Calculations on the band of the Hf-O stretch of OH bonded to two Hf (mixed with the bend of OH bonded to two Hf; the higher in wavenumber of 2 such; one mode per cell) at the reacting site before the step O-H* + O-Hf(OH)3* → (O)2Hf(OH)2* + H2O (earlier: HfCl4 binds at O-H and loses Cl as HCl, then H2O replaces the grafted group's Cl with OH, releasing HCl (three times)) on hydroxylated monoclinic HfO2(-111), with 2.3 terminal OH and 2.3 bridging OH per nm² (1.3 nm² cell) with rev-vdW-DF2 (remark: not checked against measurements; less sure, as it couples to atoms that were held) yield an IR intensity per cell with the field normal to the surface of 26 km/mol.
With DD-PBE0 on HSE06 geometries, we obtain for As on Si's site next to Ga on Si's site in alpha-quartz SiO2 (P3221) (charge +1, spin 1/2, about C1 symmetry, nucleus: Ga with 4 O at 1.75 to 1.94 Å, part of the defect, 1.94 Å from the atom with the most spin) (remark: HSE06, which gave the structure, may spread the hole too far; the isotropic part lacks core polarization) a ⁶⁹Ga isotropic hyperfine coupling of -57.7 MHz and an axial hyperfine coupling constant b of ⁶⁹Ga (with A∥ = a + 2b) of -1.26 MHz.